Crystal & System & Theory & Remark & Highest filled level relative to the polar Pca21 phase's (aligned at the anions) [eV] & Lowest empty level relative to the polar Pca21 phase's (aligned at the anions) [eV] \\
\hline
monoclinic P21/c ZrO2 with 9.38% cation-site Zn doping and 4.69% of O sites vacant for charge compensation & fully relaxed Zr29Zn3O61 supercell, one special quasi-random structure & HSE06 on r2SCAN+rVV10 geometries & not checked against measurements & -0.02 & -0.07 \\
scandium-doped tetragonal HfO2 (P42/nmc), 6.25% of cation sites, with O vacancies on 1.56% (compensating) plus 3.12% (uncompensated) of O sites & fully relaxed Hf30Sc2O61 supercell, one special quasi-random structure & HSE06 on r2SCAN+rVV10 geometries & not checked against measurements; the tetragonal cell is distorted, and is tetragonal only on average & 0.52 & 0.46 \\
antipolar Pbca phase of ZrO2 with 6.25% of the cations replaced by Y, another 3.12% by Si and 1.56% of the O atoms removed for charge compensation & fully relaxed Zr29Y2SiO63 supercell, one special quasi-random structure & HSE06 on r2SCAN+rVV10 geometries & not checked against measurements & -0.11 & 0.05 \\
tetragonal ZrO2 in P42/nmc with Gd at 6.25% and Ce at 3.12% of the cation sites and O vacancies at 1.56% of the O sites for charge neutrality & fully relaxed Zr29Gd2CeO63 supercell, one special quasi-random structure & HSE06 on r2SCAN+rVV10 geometries & not checked against measurements; 4f levels left out & -0.14 & 0.31 \\
antipolar Pbca HfO2 co-doped with 3.12% Nb on the cation sublattice and 1.56% N on the anion sublattice & fully relaxed Hf31NbO63N supercell, one special quasi-random structure & HSE06 on r2SCAN+rVV10 geometries & not checked against measurements & 0.11 & 0.15 \\
antipolar Pbca phase of HfO2 with 6.25% of the cations replaced by Al, another 6.25% by Y and 3.12% of the O atoms removed for charge compensation & fully relaxed Hf28Al2Y2O62 supercell, one special quasi-random structure & HSE06 on r2SCAN+rVV10 geometries & not checked against measurements; the polar phase is strongly distorted & -0.08 & -0.15 \\
antipolar Pbca phase of ZrO2 with Gd and Ta substituted on 12.5% and 12.5% of the cation sites, respectively & fully relaxed Zr24Gd4Ta4O64 supercell, one special quasi-random structure & HSE06 on r2SCAN+rVV10 geometries & not checked against measurements; 4f levels left out & -0.01 & -0.19 \\
monoclinic (P21/c) ZrO2 with La on 3.12% of the cation sites and Nb on 3.12% of the cation sites & stress-free, one quasi-random Zr30LaNbO64 cell & HSE06 on r2SCAN+rVV10 geometries & not checked against measurements & -0.04 & -0.08 \\
P42/nmc-phase HfO2 whose cation sites are 6.25% Bi and whose O sites are 1.56% vacant, the vacancies compensating the dopant & fully relaxed Hf30Bi2O63 supercell, one special quasi-random structure & HSE06 on r2SCAN+rVV10 geometries & not checked against measurements; the tetragonal cell is distorted, and is tetragonal only on average & -0.34 & 0.61 \\
tetragonal (P42/nmc) Hf0.5Zr0.5O2 with Sn on 6.25% of the cation sites and uncompensated vacancies on 3.12% of the O sites & stress-free, one quasi-random Hf15Zr15Sn2O62 cell & HSE06 on r2SCAN+rVV10 geometries & not checked against measurements & 0.20 & 0.63 \\
P42/nmc-phase Hf0.5Zr0.5O2 whose cation sites are 18.8% In and whose O sites are 4.69% vacant, the vacancies compensating the dopant & fully relaxed Hf13Zr13In6O61 supercell, one special quasi-random structure & HSE06 on r2SCAN+rVV10 geometries & not checked against measurements; the polar phase is strongly distorted; a more distorted form of the stress-free polar phase is lower; the tetragonal cell is distorted, and is tetragonal only on average; nearer to cubic than to tetragonal & -0.08 & -0.09 \\
antipolar Pbca phase of ZrO2 with Ca substituted on 6.25% of the cation sites and 3.12% of the O sites vacant for charge compensation & fully relaxed Zr30Ca2O62 supercell, one special quasi-random structure & HSE06 on r2SCAN+rVV10 geometries & not checked against measurements; the polar phase is strongly distorted & -0.15 & -0.37 \\
Ta-doped antipolar o-ZrO2 (Pbca) with 12.5% Ta and 3.12% compensating vacancies, both as fractions of the cation sites & fully relaxed Zr27Ta4O64 supercell, one special quasi-random structure & HSE06 on r2SCAN+rVV10 geometries & not checked against measurements & -0.04 & 0.00 \\
ZrO2, antipolar o-phase (Pbca), Sn on 6.25% of cation sites, 1.56% of O sites vacant and uncompensated & fully relaxed Zr30Sn2O63 supercell, one special quasi-random structure & HSE06 on r2SCAN+rVV10 geometries & not checked against measurements & 0.03 & 0.03 \\
HfO2 with the monoclinic P21/c structure and dual cation substitution by Gd (3.12%) and Nb (3.12%) & fully relaxed Hf30GdNbO64 supercell, one special quasi-random structure & HSE06 on r2SCAN+rVV10 geometries & not checked against measurements; 4f levels left out & 0.02 & -0.07 \\
P42/nmc Hf0.5Zr0.5O2 containing 6.25 cation% Si and non-compensating O vacancies on 3.12% of the O sublattice & fully relaxed Hf15Zr15Si2O62 supercell, one special quasi-random structure & HSE06 on r2SCAN+rVV10 geometries & not checked against measurements; the polar phase is strongly distorted; the tetragonal cell is distorted, and is tetragonal only on average & 0.36 & -0.06 \\
Y+Nb co-substituted HfO2 with the tetragonal P42/nmc structure (cation-site fractions: 3.12% Y, 3.12% Nb) & fully relaxed Hf30YNbO64 supercell, one special quasi-random structure & HSE06 on r2SCAN+rVV10 geometries & not checked against measurements & -0.15 & 0.18 \\
P42/nmc-phase Hf0.5Zr0.5O2 whose cation sites are 6.25% Ga and whose O sites are 1.56% vacant, the vacancies compensating the dopant & fully relaxed Hf15Zr15Ga2O63 supercell, one special quasi-random structure & HSE06 on r2SCAN+rVV10 geometries & not checked against measurements & -0.14 & 0.53 \\
antipolar Pbca phase of HfO2 with La and Ta substituted on 3.12% and 3.12% of the cation sites, respectively & fully relaxed Hf30LaTaO64 supercell, one special quasi-random structure & HSE06 on r2SCAN+rVV10 geometries & not checked against measurements & -0.04 & -0.03 \\
Ca+Mo co-substituted ZrO2 with the tetragonal P42/nmc structure (cation-site fractions: 3.12% Ca, 3.12% Mo) & fully relaxed Zr30CaMoO64 supercell, one special quasi-random structure & HSE06 on r2SCAN+rVV10 geometries & not checked against measurements & -0.17 & 0.42 \\
P21/c-phase HfO2 with 12.5% of cation sites La, 6.25% of cation sites Ce and 3.12% of O sites vacant to compensate charge & fully relaxed Hf26La4Ce2O62 supercell, one special quasi-random structure & HSE06 on r2SCAN+rVV10 geometries & not checked against measurements; the polar phase is strongly distorted & 0.02 & 0.21 \\
O-deficient t-Hf0.25Zr0.75O2 (P42/nmc) with 6.25% of O sites vacant and uncompensated & fully relaxed Zr24Hf8O60 supercell, one special quasi-random structure & HSE06 on r2SCAN+rVV10 geometries & not checked against measurements & 0.08 & -0.03 \\
Lu-doped Pbcn HfO2 (6.25 cat.% Lu) with compensating O vacancies on 1.56% of O sites & fully relaxed Hf30Lu2O63 supercell, one special quasi-random structure & HSE06 on r2SCAN+rVV10 geometries & not checked against measurements & -0.31 & -0.08 \\
P21/c-phase ZrO2 with 6.25% of cation sites Ga, 6.25% of cation sites Sc and 3.12% of O sites vacant to compensate charge & fully relaxed Zr28Ga2Sc2O62 supercell, one special quasi-random structure & HSE06 on r2SCAN+rVV10 geometries & not checked against measurements; the polar phase is strongly distorted & 0.07 & -0.16 \\
antipolar Pbca phase of ZrO2 with 9.38% Ti substitution on the cation sublattice & fully relaxed Zr29Ti3O64 supercell, one special quasi-random structure & HSE06 on r2SCAN+rVV10 geometries & not checked against measurements & -0.09 & -0.20 \\
P21/c-phase Hf0.5Zr0.5O2 with 3.12% of cation sites La, 3.12% of cation sites Al and 1.56% of O sites vacant to compensate charge & fully relaxed Hf15Zr15LaAlO63 supercell, one special quasi-random structure & HSE06 on r2SCAN+rVV10 geometries & not checked against measurements & 0.05 & -0.05 \\
P42/nmc-phase HfO2 whose cation sites are 3.12% Pb and whose O sites are 1.56% vacant, the vacancies compensating the dopant & fully relaxed Hf31PbO63 supercell, one special quasi-random structure & HSE06 on r2SCAN+rVV10 geometries & not checked against measurements; the tetragonal cell is distorted, and is tetragonal only on average & 0.02 & 0.77 \\
non-polar orthorhombic (Pbcn) HfO2 with Sr on 3.12% of the cation sites and compensating vacancies on 1.56% of the O sites & stress-free, one quasi-random Hf31SrO63 cell & HSE06 on r2SCAN+rVV10 geometries & not checked against measurements & -0.24 & -0.22 \\
monoclinic P21/c ZrO2 doped with 6.25% Sn on the cation sites & fully relaxed Zr30Sn2O64 supercell, one special quasi-random structure & HSE06 on r2SCAN+rVV10 geometries & not checked against measurements & 0.01 & -0.23 \\
P42/nmc-phase HfO2 whose cation sites are 12.5% Al and whose O sites are 3.12% vacant, the vacancies compensating the dopant & fully relaxed Hf28Al4O62 supercell, one special quasi-random structure & HSE06 on r2SCAN+rVV10 geometries & not checked against measurements; a more distorted form of the stress-free polar phase is lower; the tetragonal cell is distorted, and is tetragonal only on average & 0.06 & 0.44 \\
antipolar orthorhombic (Pbca) HfO2 & stress-free & HSE06 on r2SCAN+rVV10 geometries & not checked against measurements & -0.12 & -0.20 \\
non-polar orthorhombic (Pbcn) Hf0.5Zr0.5O2 with Ti on 12.5% of the cation sites & stress-free, one quasi-random Hf14Zr14Ti4O64 cell & HSE06 on r2SCAN+rVV10 geometries & not checked against measurements & -0.37 & 0.11 \\